Crystal & Symmetry & Theory & net magnetization [μB per atom] \\
\hline
Hf1 S1 Se5 V2 & P3m1 & DFT-PBEsol & 0.2 \\
Al3 Mn2 V1 & P4/mmm & DFT (r2SCAN) & 0.9 \\